Calculated properties

Calculations on layer of Si adatoms on the (111) surface of Cu (0.9 nm² cell) with optB88-vdW//rev-vdW-DF2 yield an E_f per adsorbate at 1.1 nm⁻² (average, referenced to SiH₄(g) and H₂(g)) of 0.42 eV, an E_f per adsorbate at 13.3 nm⁻² (average, referenced to SiH₄(g) and H₂(g)) of -0.24 eV and an E_f per adsorbate at 14.4 nm⁻² (average, referenced to SiH₄(g) and H₂(g)) of -0.23 eV.
Calculations on Mo substituting for Al at the Σ3 (112)[1-10] symmetric tilt grain boundary in RuAl with the CsCl structure (substituting on the most open Al site, one solute atom per 0.87 nm²) with r2SCAN (remark: not checked against measurements; the host has moments that may be an artifact) yield a ΔE_seg from a substitutional site in bulk RuAl (negative = attractive) of -0.44 eV.
Calculations on the gas-phase reaction Hf(CH3O)3Cp + Si(OH)(CH3)(OSiH3)2 → Hf(OSi(CH3)(OSiH3)2)(CH3O)2Cp + CH3OH (second reactant: a molecular model of a silanol beside a methyl; surface modeled: a low-k organosilicate) with transition-state theory with Eckart tunneling on ωB97M-V//ωB97X-D3(BJ) (remark: not checked against measurements; overstated, as the saddle lies below the reactants) yield a log₁₀ of the second-order rate constant (cm³ molecule⁻¹ s⁻¹) in the infinite-pressure limit at 100 °C of -12.5, a log₁₀ of the second-order rate constant (cm³ molecule⁻¹ s⁻¹) in the infinite-pressure limit at 200 °C of -13.8, a log₁₀ of the second-order rate constant (cm³ molecule⁻¹ s⁻¹) in the infinite-pressure limit at 300 °C of -14.6 and a log₁₀ of the second-order rate constant (cm³ molecule⁻¹ s⁻¹) in the infinite-pressure limit at 400 °C of -15.2.
With ωB97M-V/SMD//B3LYP-D4 with no outer waters, we obtain for [Mg(C₅H₇O₂)(H₂O)₄]+ in aqueous media (octahedral, singlet, ligand bound by 2 carbonyl O; ligand, in any protonation state: acetylacetonate) a HOMO energy of -8.673 eV, an E_LUMO (possibly a diffuse state) of 0.490 eV, a solvation free energy (continuum model) of -277.5 kJ mol⁻¹ and a dipole moment relative to the centre of mass of 7.83 D.
Calculations on the first transition state in the aqueous cleavage of the Si-H bond of Si(GeH3)2F-H (a cluster model of SiGe) by water (3 further explicit waters, in pure water, associative path; at this point: Si-O forms and 2 H transfers) with ωB97M-V/SMD//B3LYP-D4 yield a Si-H Wiberg bond order (bond to the leaving group) of 0.90, an intrinsic atomic orbital (IAO) charge on the Si center of 0.83 e, an IAO charge q(H) of the leaving atom of -0.18 e and a Si-O Wiberg bond order (forming bond) of 0.50.
Calculations on tetragonal Be₄B (tetraberyllium boride) (No. 129) (r2SCAN structure) with PBEsol + Boltzmann transport with a constant mean free path (remark: not checked against measurements) yield a transverse orbital magnetoresistance Δρ/ρ at Bλ = 100 T nm (averaged over three axes) of 0.23 %, a transverse orbital magnetoresistance Δρ/ρ at Bλ = 1000 T nm (averaged over three axes) of 12 %, a relative resistivity change from orbital motion in a longitudinal magnetic field, averaged over three axes at Bℓ = 100 T nm of 0.087 % and a relative resistivity change from orbital motion in a longitudinal magnetic field, averaged over three axes at Bℓ = 1000 T nm of 4.5 %.
With LAK ΔSCF on r2SCAN geometries, we obtain for a Ga atom (with a share of the trapped electrons; neighbours O at 1.85, 1.88 and 1.90 Å; nearest metal In at 2.62 Å; 1.63 Å from the defect) at an O vacancy (charge 0; the missing O was bonded to 1 In, 1 Ga and 1 Zn; nearest metals In at 1.6 Å, Ga at 1.6 Å, Zn at 2.7 Å, Zn at 3.1 Å and Ga at 3.4 Å) in InGaZnO₄ with an amorphous structure (remark: not checked against measurements; a learned potential made the glass) a ΔEB(Ga 2p) with respect to the pristine-film Ga average of -0.79 eV.
Calculations on the etch step (*O)2SiF2 + HCl(g) → (*O)SiClF2 + *OH (HCl breaking the Si-O back bond) on hydroxylated (0001) surface of α-quartz SiO₂ with 9.7 geminal silanol groups nm⁻² (1.44 nm² cell) with r2SCAN+rVV10 (remark: the saddle covers only a later part of the step) yield a QTAIM charge of the reacting O atom in the transition state of -1.52 e, a QTAIM charge of the reacting Si atom in the transition state of 3.31 e, a QTAIM charge of the reacting Cl atom in the transition state of -0.77 e and a QTAIM charge of the reacting H atom in the transition state of 0.65 e.